* hexagonal lanthanum oxide in P-3m1, point defect V_O, charge +1, spin 1/2, on the O site with 6 La at a mean 2.73 Å, about D3d symmetry, nucleus: La with 6 O at 2.30 to 2.72 Å, with the most spin, mean of 6 alike: r2SCAN on HSE06 geometries (remark: the isotropic part lacks core polarization) ¹³⁹La isotropic hyperfine coupling constant 141 MHz, ¹³⁹La dipolar hyperfine term A_dip (A∥ = A_iso + 2A_dip) 22.2 MHz